compound	system	functional	remark	harmonic wavenumber [cm-1]
Q³ α-cristobalite SiO2(101) surface (4.9 SiOH nm⁻²)	band of the torsion of OH bonded to Si (one mode per cell) at the reacting site before the step Hf-O-H* + SiMe3(NMe2) → Hf-O-SiMe3* + HNMe2 (earlier: HfCl4 binds at O-H and loses Cl as HCl, then H2O replaces the grafted group's Cl with OH, releasing HCl (three times)), simulation cell of 1.6 nm²	rev-vdW-DF2	such values missed their lab check in r2SCAN+rVV10	799